Simulation summary

1. MnFeV4O12 [C2]: r²SCAN+U electron mass (at 12° from [10−1]) 2.9 m_e, electron mass (at 19° from [101]) 7.0 m_e, electron mass (along b) 9.9 m_e